Computed values

## Sr<sub>2</sub>Rh<sub>5</sub>B<sub>4</sub> (Fmmm), r²SCAN geometry, a < b < c setting
r²SCAN + SOC + Boltzmann transport with a constant mean free path results
remark: the same calculation in r2SCAN missed its lab check
initial slope dρ_H/dB of the ordinary Hall resistivity for B ∥ a at 295 K (negative if electron-like): 2.03 ×10⁻¹⁰ m³/C
normal Hall coefficient at 295 K (low field along b, negative for n-type conduction): 6.30 ×10⁻¹⁰ m³/C
ordinary Hall coefficient R<sub>0</sub> in the low-field limit (T = 295 K, H ∥ c, negative for electrons): 5.15 ×10⁻¹⁰ m³/C
low-field ordinary Hall constant at 295 K, averaged over field directions (positive if hole-like): 4.49 ×10⁻¹⁰ m³/C

## perovskite-phase CaTiO<sub>3</sub> with Y occupying 3 of the Ca sites and Al occupying 3 of the Ti sites in 8 formula units, SQS, no configurational averaging, zero stress, space group: P1, pseudocubic axes: a ≤ b ≤ c
r²SCAN+rVV10 results
remark: not checked against measurements; the perovskite cell's tilts and polarity may come from its cation order
average inter-octahedral bond angle at the shared anions: 153.5 degrees
greatest deviation of any interaxial angle from 90°: 1.2 degrees

## AlMe3 adsorbed on bare NiSi(010), in the setting Pnma, whose b is the shortest axis, coverage 0.89 per nm², reacted: split into AlC2H6 (on Ni and Si) and CH3 (on Si), 1 Al-C and 1 C-H bonds opened and 1 Al-H bond formed
vdW-DF2 results
remark: not checked against measurements; the thin slab distorts; counts from the monomer, though the vapour can be largely dimers; the surface is metastable, as it has a lower form; other products may be lower
ΔE<sub>ads</sub>, reactive, from the gas phase (exothermic < 0): -1.33 eV

## polar orthorhombic (Pca21) Hf0.5Zr0.5O2, clamped to the polar phase's (001) plane at +3% biaxial strain, in its own lowest orientation, one quasi-random Hf16Zr16O64 cell
HSE06 on r²SCAN+rVV10 geometries results
remark: not checked against measurements
highest occupied state relative to that of the polar Pca2_1 film (anion alignment): -0.03 eV
ΔE<sub>CBM</sub> vs polar Pca21 film (anion alignment): -0.11 eV

## phosphorus–tantalum neutral-atom pair in isolation, zero of energy at infinitely separated atoms, lowest electronic state obtained
scalar-relativistic PBE0 results
remark: not checked against measurements; lacks spin-orbit coupling, which matters here
two-body interaction energy at 0.9 Å separation: 191.5 eV
two-body interaction energy at 1 Å separation: 120.6 eV
two-body interaction energy at 1.1 Å separation: 76.11 eV
two-body interaction energy at 1.2 Å separation: 48.25 eV
two-body interaction energy at 1.3 Å separation: 30.38 eV
two-body interaction energy at 1.4 Å separation: 18.71 eV

## gas-phase ion-pair formation e⁻ + TiCl4(OMe2) → TiCl3(OMe2)⁺ + Cl⁻ + e⁻
PBE0-D3(BJ)//ωB97X-D3(BJ) results
remark: not checked against measurements
thermodynamic energy threshold E<sub>thr</sub> at 0 K: 6.73 eV

## the gas-phase dissociative ionization e⁻ + BCl(OtBu) → B(OtBu) + Cl⁺ + 2 e⁻
PBE0-D3(BJ)//ωB97X-D3(BJ) results
remark: not checked against measurements
thermodynamic energy threshold E<sub>thr</sub> at 0 K: 16.36 eV

## amorphous In-Ga-Zn oxide (In:Ga:Zn = 4:2:3), O atom (neighbours Ga at 2.05 Å (which has 5 O), In at 2.08 Å (5 O), In at 2.14 Å (4 O); 2.84 Å from the defect) at an O vacancy (charge +1; the missing O was bonded to 3 In; nearest metals In at 1.9 Å, In at 2.2 Å, In at 2.3 Å, Ga at 3.0 Å and Zn at 3.1 Å)
r²SCAN results
remark: not checked against measurements; a learned potential made the glass; it may ionize in a larger cell; this form is never the stable one in HSE06
oxygen-17 isotropic hyperfine coupling (HFC): -46.8 MHz
principal value of A(¹⁷O) with the smallest magnitude: -36.6 MHz
intermediate-magnitude principal value of the ¹⁷O hyperfine tensor: -36.8 MHz
principal ¹⁷O HFCC (largest in magnitude): -67.2 MHz

## gas-phase reaction Hf(CH3O)3Cp + cyclo[NHSiH2NHSiH2] → Hf(cyclo[NSiH2NHSiH2])(CH3O)3 + CpH, second reactant: a molecular model of a silazane ring of two Si; surface modeled: silicon nitride
transition-state theory with Eckart tunneling on r²SCAN-D4//ωB97X-D3(BJ) results
remark: not checked against measurements; a structure keeps a stray imaginary mode
log10 of the high-pressure-limit rate constant (cm³ molecule⁻¹ s⁻¹) at 100 °C: -26.5
log10 of the high-pressure-limit rate constant (cm³ molecule⁻¹ s⁻¹) at 200 °C: -24.3
log10 of the high-pressure-limit rate constant (cm³ molecule⁻¹ s⁻¹) at 300 °C: -22.7
log10 of the high-pressure-limit rate constant (cm³ molecule⁻¹ s⁻¹) at 400 °C: -21.6

## gaseous Rh(acac)(NH2)2, acac: acetylacetonate
ωB97M-V//ωB97X-D3(BJ) results
2S + 1 of the lowest-energy spin state: 3

## diamond cubic Si (Fd-3m), interstitial Ga, in its lowest form at each charge
HSE results
isotropic elastic dipole in charge state +1 with the Fermi level at the VBM (positive for lattice expansion): 9.1 eV

## non-crystalline In–Ga–Zn oxide with [In]:[Ga]:[Zn] = 1:4:1, In atom (bonded to 6 O; 3.72 Å from the defect) at interstitial H (charge +1; as a hydroxyl; nearest metals Ga at 2.5 Å, Ga at 2.5 Å, Ga at 2.7 Å, Ga at 2.7 Å and Ga at 2.8 Å)
r²SCAN results
remark: not checked against measurements; a learned potential made the glass; without the cell's charged background, about 0.2 eV higher per unit of positive charge; with the core hole its sign may differ
In 1s XPS binding energy shift (initial-state approximation) referenced to the mean of all In sites in the defect-free film: 0.18 eV
initial-state In 1s core-level shift (CLS) from the same atom's binding energy in the pristine structure: 0.06 eV

## low-density non-crystalline InGaZnO<sub>4</sub> (mass density 5.53 g/cm³), Ga atom (bonded to 4 O; 3.50 Å from the defect) at an O vacancy holding one H (charge +1; as H on metal; the missing O was bonded to 1 In, 1 Ga and 1 Zn; nearest metals Ga at 1.7 Å, Zn at 2.0 Å, In at 2.3 Å, Ga at 2.8 Å and Ga at 3.3 Å)
r²SCAN results
remark: not checked against measurements; a learned potential made the glass; includes a lasting rearrangement of the glass; without the cell's charged background, about 0.2 eV higher per unit of positive charge; with the core hole its sign may differ
Ga 1s XPS binding energy shift (initial-state approximation) referenced to the mean of all Ga sites in the defect-free film: 0.32 eV
initial-state Ga 1s core-level shift (CLS) from the same atom's binding energy in the pristine structure: -0.03 eV

## unsaturated bond on a Ga atom bonded to three N atoms, close to the interface of Si<sub>3</sub>N<sub>4</sub> on the polar faces of GaN, 0.6 Å into the GaN from interface 1, the Ga face, (0001), of GaN against Si3N4, total charge 0, reaction: Ga-H + H′2 → Ga-H′ + HH′
r²SCAN+rVV10 results
remark: one path at one site in one model; not checked against measurements
energy of the initial state with respect to a lone neutral passivated site and a free H<sub>2</sub> molecule: 0.70 eV
energy at the top of the reaction barrier, taking the isolated uncharged passivated site plus H<sub>2</sub> in vacuum as zero: 1.88 eV
FS energy vs. lone neutral passivated center and H<sub>2</sub>(g): 0.70 eV

## 4H-SiC, F substituting for C neighboring P substituting for C (F<sub>C</sub>–P<sub>C</sub>), 4H polytype, charge 0, on the C site with 4 Si at 1.89 Å, atom: P with 4 Si at 2.15 to 2.27 Å, part of the defect
r²SCAN ΔSCF results
remark: such values missed their lab check, which had only other elements
P 2p binding energy minus that of phosphorus substituting for silicon in charge state +1: -3.75 eV
initial-state contribution to the P 2p core-level shift relative to substitutional P on the Si site in charge state +1: -3.50 eV
core-hole screening contribution to the P 2p binding-energy shift with respect to substitutional P_Si with charge +1: -0.25 eV

## H_i point defect near the interface of a-HfO<sub>2</sub> on a-In<sub>2</sub>O<sub>3</sub>, z = 0.5 Å into a-HfO<sub>2</sub> (z = 0 at interface 2), nearest bonded atoms 1 O at q = +1 and 2 In at q = -1
HSE results
remark: one site in one model; one charge is only metastable; its depth differs with its charge; this method missed its lab check
+1/0 CTL referenced to the VBM of amorphous In<sub>2</sub>O<sub>3</sub>: 5.43 eV
trap depth below the conduction band of amorphous In<sub>2</sub>O<sub>3</sub>, +1/0 transition: -3.40 eV
+1/0 CTL referenced to the VBM of amorphous HfO<sub>2</sub>: 5.44 eV
trap depth below the conduction band of amorphous HfO<sub>2</sub>, +1/0 transition: 0.12 eV
+1/-1 CTL referenced to the VBM of amorphous In<sub>2</sub>O<sub>3</sub>: 3.44 eV
trap depth below the conduction band of amorphous In<sub>2</sub>O<sub>3</sub>, +1/-1 transition: -1.40 eV

## polar orthorhombic (Pca21) Hf0.5Zr0.5O2 with Co on 9.38% of the cation sites and compensating vacancies on 4.69% of the O sites, stress-free, one quasi-random Zr15Hf14Co3O61 cell
r²SCAN+rVV10 results
remark: not checked against measurements
mean high-frequency relative permittivity: 4.87

## elementary step cyclo[CH<sub>2</sub>CH<sub>2</sub>CH<sub>2</sub>CHCHCH]* → 1,3-CHD* + H* over Mo(110), chd: 1,3-cyclohexadiene
rev-vdW-DF2 results
remark: not checked against measurements
reaction energy for separately adsorbed reactants and products: -0.47 eV

## SiH<sub>3</sub>N(C(CH<sub>3</sub>)(NCH(CH<sub>3</sub>)<sub>2</sub>))(CH(CH<sub>3</sub>)<sub>2</sub>)/CoSi<sub>2</sub>(110) (Co/Si-terminated)
rev-vdW-DF2 results
remark: some starts fell apart, so it may be short-lived
maximum C-C bond length within the adsorbate: 1.53 Å
r<sub>max</sub>(C–N), adsorbate-internal bonds: 1.49 Å
C–H bond length in the adsorbate: 1.16 Å
N–Si bond length in the adsorbate: 1.76 Å
r<sub>max</sub>(Si–H), adsorbate-internal bonds: 1.50 Å

## β-ZrF4(100) with one added ZrF4 unit, ligand transfer F* + SiCl2(CH3)2 → Cl* + SiFCl(CH3)2, which hands Cl to the added Zr atom (originally bonded to 6 F), 1.54 nm² cell
transition-state theory on HSE06-D3(BJ)//r²SCAN+rVV10 results
remark: r2SCAN+rVV10 missed its lab check on barriers
lg(r/s⁻¹) per free surface site at 150 °C, starting from the gas at a pressure of 1 Torr: -1.4
lg(r/s⁻¹) per free surface site at 250 °C, starting from the gas at a pressure of 1 Torr: -1.2
lg(r/s⁻¹) per free surface site at 350 °C, starting from the gas at a pressure of 1 Torr: -1.0
base-10 logarithm of the forward rate constant in s⁻¹ at 150 °C, with the adsorbed state as the initial state: 3.7
base-10 logarithm of the forward rate constant in s⁻¹ at 250 °C, with the adsorbed state as the initial state: 5.3
base-10 logarithm of the forward rate constant in s⁻¹ at 350 °C, with the adsorbed state as the initial state: 6.3

## monoclinic ZrO<sub>2</sub>(-111), hydroxylated (4.5 bridging OH per nm²), reaction [C4H9S]* + MoCl5 → Cl* + [C4H9S]MoCl4 at a full inhibitor layer of butanethiol (bound by BuSH + OH* → C4H9S* + H2O; 3.0 per nm²), supercell area 1.33 nm², p<sub>gas</sub> = 10 Pa
transition-state theory on rev-vdW-DF2//r²SCAN+rVV10 results
remark: not checked against measurements; in the adsorbed product the ligand only bridges to the surface; with estimated vibrations
Arrhenius activation energy for product desorption into the gas phase at 400 °C: 1.45 eV
log10(k<sub>des</sub>/s⁻¹) of the gaseous product at 400 °C: 8.7

## gaseous Ru(CO)2(N2), name: dicarbonyl(dinitrogen)ruthenium
r²SCAN-D4//ωB97X-D3(BJ) results
electronic energy of the triplet state with respect to the singlet state: 0.32 eV

## hydroxylated α-Al<sub>2</sub>O<sub>3</sub>(0001) slab carrying 15.3 bridging OH groups per square nanometer of surface, Ir atom (in C10H14IrO4; bonded to 3 O, and to 3 O of the surface) of the adsorbed product of the step O-H* + Ir(acac)3 → O-Ir(acac)2* + Hacac, coverage 0.73 × 10¹⁴ cm⁻²
r²SCAN+rVV10 results
remark: the product may have lower forms
min. Ir-O bond distance: 1.99 Å
longest Ir-O bond distance: 2.05 Å
distance from Ir to the nearest surface O atom: 2.03 Å
largest Ir(adsorbate)–O(surface) bond distance: 2.09 Å
vertical offset Δz from the highest non-H atom of the pre-adsorption surface: 1.4 Å

## reaction Ru(Me-amd)2(CO)* → Ru(Me-amd)2* + CO* on Ru(10-15), Me-amd: N,N'-dimethylacetamidinate
r²SCAN+rVV10//rev-vdW-DF2 results
remark: the same calculation in rev-vdW-DF2 missed its lab check; an earlier saddle may be higher
barrier height from the adsorbed reactant to the transition state: 0.03 eV

## AlBr + I⁻ channel of DEA to gaseous AlBrI
B2GP-PLYP-D3(BJ)//ωB97X-D3(BJ) results
remark: not checked against measurements
thermodynamic energy threshold E<sub>thr</sub> at 0 K: -1.27 eV

## MgO, B substituting for Mg neighboring interstitial H (B<sub>Mg</sub>–H<sub>i</sub>), charge +2, Cs symmetry, local vibrational mode: the 3rd highest of 7
PBEsol at r²SCAN's lattice results
remark: its lab check passed, but had no case like this
vibrational frequency in the harmonic approximation: 1145 1/cm

## non-crystalline In–Ga–Zn oxide with [In]:[Ga]:[Zn] = 10:1:1, In atom (bonded to 5 O; 3.63 Å from the defect) at an O vacancy (charge 0; the missing O was bonded to 3 In; nearest metals In at 1.8 Å, In at 2.3 Å, In at 2.3 Å, In at 3.1 Å and In at 3.6 Å)
r²SCAN results
remark: not checked against measurements; a learned potential made the glass; it may ionize in a larger cell; with the core hole its sign may differ
In 1s XPS binding energy shift (initial-state approximation) referenced to the mean of all In sites in the defect-free film: -0.14 eV
initial-state In 1s core-level shift (CLS) from the same atom's binding energy in the pristine structure: -0.16 eV

## LaCuSb2 (P4/nmm), r2SCAN structure
HSE results
remark: without dispersion, so weakly bound layers or chains may lie too far apart
ballistic conductance per unit area across the (001) plane: 0.0983 ×10¹⁵ S/m²
ballistic conductance per unit area across the (100) plane: 0.446 ×10¹⁵ S/m²
ballistic conductance per unit area across the (110) plane: 0.390 ×10¹⁵ S/m²
ballistic conductance per unit area across the (101) plane: 0.414 ×10¹⁵ S/m²
ballistic conductance per unit area across the (111) plane: 0.376 ×10¹⁵ S/m²

## a-Ga-Zn-O (cation ratio Ga:Zn = 2:1), Zn atom (bonded to 4 O at 1.90 to 2.07 Å), quenched structure 2, no defects
r²SCAN with semicore states results
remark: such values missed their lab check; a learned potential made the glass
zinc-67 quadrupolar coupling C_Q: -18.0 MHz

## HCl on the TiN(111) surface with a full monolayer of O substituting for the next N layer, undissociated, 1.08 molecules/nm²
r²SCAN+rVV10 results
remark: not checked against measurements; an idealized termination
adsorbate binding energy E<sub>b</sub> (more negative = stronger binding): -0.19 eV

## YZnSn (P6<sub>3</sub>/mmc), r2SCAN-optimized geometry
r²SCAN + Boltzmann transport with a constant mean free path results
remark: this method missed its lab check
Hall carrier density at 295 K from the absolute value of the average Hall coefficient: 0.421 ×10²² cm⁻³
Hall mobility per nm of mean free path at 295 K: 2.67 cm2/V·s

## the gas-phase reaction H2O + Si(NH2)(OSiH3)3 → NH3 + Si(OH)(OSiH3)3, second reactant: a molecular model of an amino group on oxide; surface modeled: silicon oxynitride
CCSD(T)//ωB97X-D3(BJ) results
remark: not checked against measurements
heat of reaction ΔH at 298 K: -45.1 kJ mol⁻¹